Computed values

We ran scalar-relativistic MP2 on an isolated pair of neutral Ne and Ni atoms (lowest electronic state found, head-on collision, by centre-of-mass energy) (remark: not checked against measurements; less sure, as one determinant describes the pair poorly) and found that its turning-point distance for a collision energy of 1 eV is 1.818 Å.